A vacancy of Si next to interstitial H in zinc-blende SiGe (F-43m) (an ordered alloy, charge 0, spin 1/2, about Cs symmetry, nucleus: Ge with 4 Si at 2.40 to 2.41 Å, 3.96 Å from the atom with the most spin, mean of 2 alike) was studied in hybrid DFT (HSE06) (remark: the isotropic part lacks core polarization), where its germanium-73 hyperfine tensor eigenvalue closest to zero equals -8.85 MHz, its principal HFCC A(⁷³Ge), intermediate in magnitude equals -9.23 MHz and its largest-magnitude principal value of the ⁷³Ge hyperfine tensor equals -15.9 MHz. Within hybrid DFT (HSE06), a complex of C at the O position and Ge at the Si position in α-quartz SiO$_{2}$ (P3$_{2}$21, No. 154) (charge -1, spin 1/2, about C1 symmetry, nucleus: Ge with 3 O at 1.78 Å and 1 C at 1.82 Å, part of the defect, 1.82 Å from the atom with the most spin) (remark: the isotropic part lacks core polarization) is found to have a germanium-73 hyperfine tensor eigenvalue closest to zero of 25.6 MHz, a principal HFCC A(⁷³Ge), intermediate in magnitude of 31.0 MHz and a largest-magnitude principal value of the ⁷³Ge hyperfine tensor of 31.8 MHz. A vacancy of Ge next to interstitial O in diamond-cubic Ge (Fd-3m) (at the measured lattice, charge -1, spin 1/2, about Cs symmetry, nucleus: Ge with 4 Ge at 2.45 to 2.48 Å, 6.5 Å from the atom with the most spin) was studied in hybrid DFT (HSE06) (remark: probably depends on the cell's size; sensitive to the k-mesh; the isotropic part lacks core polarization), where its germanium-73 hyperfine tensor eigenvalue closest to zero equals -12.5 MHz, its principal HFCC A(⁷³Ge), intermediate in magnitude equals -12.9 MHz and its largest-magnitude principal value of the ⁷³Ge hyperfine tensor equals -14.6 MHz. A vacancy on the Ge sublattice in alpha-quartz GeO$_{2}$ (P3$_{1}$21, No. 152) (charge -1, spin 1/2, about C1 symmetry, nucleus: Ge with 4 O at 1.73 to 1.74 Å, 4.42 Å from the atom with the most spin) was studied in hybrid DFT (HSE06) (remark: this charge is never the stable one; the isotropic part lacks core polarization), where its germanium-73 hyperfine tensor eigenvalue closest to zero equals 0.81 MHz, its principal HFCC A(⁷³Ge), intermediate in magnitude equals 0.84 MHz and its largest-magnitude principal value of the ⁷³Ge hyperfine tensor equals 0.92 MHz.